Computed values

With r2SCAN on HSE06 geometries, we obtain for the point defect O_i in baddeleyite (zirconia) (charge +1, spin 1/2, about C1 symmetry, nucleus: Zr with 8 O at 2.10 to 2.30 Å, 2.19 Å from the atom with the most spin) (remark: this charge is never the stable one; the isotropic part lacks core polarization; in a test radical the isotropic part was over 25% off the all-electron value) an axial ⁹¹Zr hyperfine coupling b (A∥ = a + 2b) of -0.28 MHz.

With PBEsol on HSE06 geometries, we obtain for the N_O–Va_O pair in ordered Hf0.5Zr0.5O2 in Pc (polar orthorhombic phase, Hf and Zr in alternate (001) planes, charge 0, spin 1/2, on the O site with 1 Hf and 2 Zr at a mean 2.11 Å and the O site with 2 Hf and 2 Zr at a mean 2.19 Å, about C1 symmetry, nucleus: Zr with 6 O at 2.10 to 2.22 Å, with the most spin) (remark: the isotropic part lacks core polarization) an axial ⁹¹Zr hyperfine coupling b (A∥ = a + 2b) of -15.6 MHz.

With r2SCAN on HSE06 geometries, we obtain for the point defect Va_Zr in zircon (ZrSiO4) (charge +1, spin 1/2, about C1 symmetry, nucleus: Zr with 8 O at 2.09 to 2.30 Å, 4.21 Å from the atom with the most spin) (remark: the state is in doubt; the isotropic part lacks core polarization; in a test radical the isotropic part was over 25% off the all-electron value) an axial ⁹¹Zr hyperfine coupling b (A∥ = a + 2b) of -0.18 MHz.